First-principles data

S6 Se2 Ta1 W3 (space group Imm2) by GFN1-xTB (tight binding) -> volume 17.1 Å³ per atom
Al1 Bi1 O3 (space group R3m) by r2SCAN -> volume 11.2 Å³ per atom
O6 Sn1 Sr2 Zr1 (space group Fm$\bar{3}$m) by rigid-ion Morse (force field) -> volume 13.9 Å³ per atom
titanium nitride (TiN), [001] axis strained uniaxially by +1% by PET-OMat-S (machine-learned potential) (remark: without LO-TO splitting) -> highest zone-center phonon 491 cm⁻¹
phosphorus pentaselenide (P$_2$Se$_5$) (space group Fdd2) by PBEsol -> electron effective mass 0.51 electron masses
WReS4, sheet, +2% uniaxial strain along a shortest lattice vector by r2SCAN -> work function 4.15 eV
Re1 S4 Sn1 (space group P2/m) by rev-vdW-DF2 -> mean distance from the S site to its 3 nearest neighbours 2.517 Å
Mo1 Nb1 Se4, ultrathin sheet, ε$_{biax}$ = -1.6% in plane by PBEsol -> density of states within about 0.2 eV of the Fermi level 0.724 states/eV per atom, energy relative to the unstrained cell 6.400 meV/atom, mean in-plane stress, positive in tension -1.797 N/m